Calculated properties

* Hf₂Zr₆C₃N₅ (C2): PBE near-Fermi-level density of states (DOS, window half-width ≈ 0.4 eV) 0.256 states/eV per atom, excess enthalpy over a mechanical mixture of I4/mmm HfZr₃N₄ and I4/mmm HfZr₃C₄ -53.63 meV atom⁻¹